HSE predicts that a P dopant on a N site (next to 2 Sc and 3 Y) in YSc2N3 in Cmcm (1 in 18) has a substitution energy of 2.59 eV. vdW-DF3-opt1 predicts that PdCuAsO in P4/nmm has a density of states within about 0.2 eV of the Fermi level of 0.534 states/eV per atom.